Relaxed structures from a DFT study of HfCp(NMe2)3 adsorbed on a free sheet of graphene

They can include metastable forms and reference structures, such as a clean host or a free molecule. Learned potentials proposed many of the starting structures, and made any amorphous part.

A slab (C61H23HfN3), relaxed in r2SCAN+rVV10 with the first atom held:
88
Lattice="12.2736 0 0 -6.1368 10.6293 0 0 0 24" pbc="T T F"
C 0 0 5.001
C 2.455 0.001 4.975
C 4.91 0.001 4.963
C 7.364 0 4.973
C 9.819 0 4.989
C 0 1.417 4.995
C 2.455 1.418 4.971
C 4.909 1.418 4.965
C 7.365 1.417 4.973
C 9.819 1.417 4.984
C -1.227 2.126 4.991
C 1.228 2.126 4.986
C 3.682 2.126 4.965
C 6.137 2.126 4.972
C 8.592 2.126 4.975
C -1.227 3.543 4.991
C 1.228 3.543 4.989
C 3.682 3.543 4.975
C 6.137 3.543 4.979
C 8.592 3.543 4.977
C -2.454 4.252 4.987
C 0 4.252 4.993
C 2.455 4.252 4.987
C 4.909 4.252 4.982
C 7.365 4.252 4.982
C -2.454 5.669 4.99
C 0 5.669 4.992
C 2.455 5.669 4.992
C 4.91 5.669 4.993
C 7.365 5.669 4.991
C -3.682 6.378 4.992
C -1.227 6.378 4.989
C 1.228 6.378 4.991
C 3.682 6.378 4.995
C 6.137 6.378 4.997
C -3.682 7.795 4.991
C -1.227 7.795 4.979
C 1.228 7.795 4.984
C 3.682 7.795 4.997
C 6.137 7.795 5.002
C -4.909 8.504 4.997
C -2.454 8.504 4.98
C 0 8.504 4.972
C 2.455 8.504 4.989
C 4.91 8.504 5.002
C -4.909 9.921 4.993
C -2.454 9.921 4.97
C 0.001 9.921 4.966
C 2.455 9.921 4.983
C 4.91 9.921 5
H 3.414 0.559 7.536
H 8.645 0.62 7.574
H 4.829 2.845 7.551
H 7.876 2.911 7.58
H -1.081 9.548 7.571
H -0.055 8.163 7.952
C -0.881 8.788 8.329
C 3.563 1.211 8.384
C 4.296 2.421 8.389
H -1.769 8.138 8.4
C 8.362 0.527 8.633
C 7.654 2.794 8.651
H 1.938 10.12 8.82
H 6.863 3.499 8.91
N 7.278 1.433 8.973
H 9.265 0.745 9.225
H 8.56 3.096 9.198
N -0.538 9.394 9.598
C 3.051 1.004 9.688
C 4.239 2.96 9.694
Hf 5.576 0.786 9.898
H 2.454 0.162 10.006
H 4.706 3.875 10.029
H 0.643 7.761 10.231
C 3.47 2.084 10.497
C -0.204 8.375 10.573
H -1.046 7.686 10.747
H 3.248 2.22 11.545
H 0.072 8.829 11.524
H 8.033 1.725 11.61
N 6.134 0.878 11.852
C 7.349 1.432 12.408
H 4.313 0.022 12.476
C 5.216 0.475 12.897
H 7.864 0.701 13.05
H 7.147 2.318 13.03
H 4.904 1.323 13.527
H -0.465 10.356 13.562
